formula	space group	case	functional	remark	calculated energy gap [eV]	expt.
GaInS₂Se	Cm	-	HSE	-	1.3	-
ordered Cd₀.₅Hg₁.₅GeTe₄	C2	-	HSE	-	1.3	-
rock-salt SnTe	Fm-3m	-	M06-SX	-	0.3	band gap 0.3 eV (NaCl type)
Y₆P₅As(010)	C2/m	11.9 Å thick	HSE	-	0.0	-
ordered Li₃Ba₂Ta₀.₅Nb₀.₅N₄	C2	-	RS-DDH	-	3.7	-
Mn2TiSe4	Cm	(010) surface, 7.0 Å film	HSE	-	1.4	-
MoRuAl	I4mm	(110) surface, 8.3 Å film	HSE	-	0.0	-
Al₇Co₂Fe₂(010)	C2/m	11.1 Å thick	r²SCAN	-	0.0	-
Hf2CuIn	I4/mmm	(100) surface, 4.4 Å film	HSE	-	0.3	-
MnBiS2Br	C2/m	(100) surface, 6.2 Å film	HSE	not the ground state	1.2	-
NbTaSi(110)	Fmmm	8.8 Å thick	r²SCAN	-	0.0	-
Pt₃TeS₄Se	R3	ultrathin sheet, 1 monolayer	HSE06+D3	-	2.2	-
InTa₄(001)	I4/m	3.5 Å thick	HSE	-	0.0	-
Sc₆AsS₅	C2/m	-	HSE	-	0.0	-
Ag2Te3	Immm	(001) surface, 14.9 Å film	HSE	-	0.0	-
Zn₄Ag₃Rh(110)	P4/mmm	4.3 Å thick	HISS	-	0.0	-
BaCaCdAsBi	Cmc21	(100) surface, 4.6 Å film	HSE	-	1.3	-
Al₃Zn(110)	P4/mmm	6.0 Å thick	WC	-	0.0	-
TiZr₂Se₆	P3̄1m	ultrathin sheet, 2-layer	HSE06+D3	-	0.8	-
RbCrSe2	R3m	(11-20) surface, 3.8 Å film	GGA-PBEsol	-	0.0	-
CuSrO₄	P1̄	-	LDA+U	-	0.8	-
InBi₂SbTe₆	-	slab model of the (010) surface, film thickness ~10 Å, plane indexed on the ordered lattice, V replacing the outermost Sb atoms	DFT-LDA	-	0.0	-
HfSn2S3Se3	R3	-	HSE06+D3	-	1.2	-
FeNi₃	R3̄m	-	HSE12s	-	0.0	-